r²SCAN+rVV10 predicts that AgMgIn₄Se₈ in R3m has a number of electrons in occupied 4d states per Ag atom of 9.7, a normalized first moment of the occupied Ag 4d projected density of states about E_F of -3.52 eV, a number of electrons in occupied 5s states per In atom of 1.0, a normalized first moment of the occupied In 5s projected density of states about E_F of -5.90 eV, a number of electrons in occupied 5p states per In atom of 1.6 and a number of electrons in occupied 4p states per Se atom of 4.7.
r²SCAN+rVV10 gives CaS2O3·6H2O in P-1 a number of electrons in occupied 1s states per H atom of 0.4, a VBM-referenced center of mass of the occupied H 1s partial DOS of -7.28 eV, a number of electrons in occupied 3p states per S atom of 3.0, a VBM-referenced center of mass of the occupied S 3p partial DOS of -2.09 eV, a number of electrons in occupied 2p states per O atom of 5.0 and a VBM-referenced center of mass of the occupied O 2p partial DOS of -3.99 eV.
r²SCAN+U gives Ba2CrO4 in P21/m a number of electrons in occupied 5p states per Ba atom of 5.9, a VBM-referenced center of mass of the occupied Ba 5p partial DOS of -12.46 eV, a number of electrons in occupied 3d states per Cr atom of 4.0, a VBM-referenced center of mass of the occupied Cr 3d partial DOS of -3.63 eV, a number of electrons in occupied 2p states per O atom of 5.1 and a VBM-referenced center of mass of the occupied O 2p partial DOS of -3.47 eV.
r²SCAN+rVV10 predicts that C₁₃H₆Br₂ClN₂O₃Re in P-1 has a number of electrons in occupied 3p states per Cl atom of 5.6 and a VBM-referenced center of mass of the occupied Cl 3p partial DOS of -1.72 eV.
DFT-r2SCAN gives Y₂Ni₄In₃ in Cmce a number of electrons in occupied 5p states per In atom of 2.4 and a normalized first moment of the occupied In 5p projected density of states about E_F of -3.01 eV.
DFT-r2SCAN gives Sr₂Rh₃Sb in P6₃/mmc a number of electrons in occupied 4d states per Rh atom of 8.6, a normalized first moment of the occupied Rh 4d projected density of states about E_F of -1.95 eV, a number of electrons in occupied 5s states per Sb atom of 1.6, a normalized first moment of the occupied Sb 5s projected density of states about E_F of -10.10 eV, a number of electrons in occupied 5p states per Sb atom of 3.6 and a normalized first moment of the occupied Sb 5p projected density of states about E_F of -3.83 eV.
DFT-r2SCAN gives CrCu₅Ga₂ in P4/mmm a number of electrons in occupied 4p states per Ga atom of 2.9 and a normalized first moment of the occupied Ga 4p projected density of states about E_F of -3.78 eV.
r²SCAN+U predicts that ZnV₃(P₂O₇)₂ in P2₁/c has a number of electrons in occupied 3d states per Zn atom of 10, a VBM-referenced center of mass of the occupied Zn 3d partial DOS of -7.65 eV, a number of electrons in occupied 3d states per V atom of 3.5, a VBM-referenced center of mass of the occupied V 3d partial DOS of -1.05 eV, a number of electrons in occupied 3p states per P atom of 1.0 and a VBM-referenced center of mass of the occupied P 3p partial DOS of -8.08 eV.
DFT-r2SCAN gives Bi₂Cu₂O₂TeS in P4mm a number of electrons in occupied 3p states per S atom of 5.0 and a VBM-referenced center of mass of the occupied S 3p partial DOS of -4.07 eV.
r²SCAN+rVV10 gives niobium trisulfide-HP in P2₁/m a number of electrons in occupied 4d states per Nb atom of 3.9, a number of electrons in occupied 3p states per S atom of 4.3 and a normalized first moment of the occupied S 3p projected density of states about E_F of -4.04 eV.
DFT-r2SCAN predicts that Nb₃Sb₂S₆ in P6₃/mcm has a number of electrons in occupied 4d states per Nb atom of 4.2, a number of electrons in occupied 5s states per Sb atom of 1.9, a normalized first moment of the occupied Sb 5s projected density of states about E_F of -8.82 eV, a number of electrons in occupied 5p states per Sb atom of 2.8, a normalized first moment of the occupied Sb 5p projected density of states about E_F of -2.81 eV and a number of electrons in occupied 3p states per S atom of 4.4.
DFT-r2SCAN gives PrNi₅Sn in P6₃/mmc a number of electrons in occupied 5p states per Sn atom of 2.9 and a normalized first moment of the occupied Sn 5p projected density of states about E_F of -3.67 eV.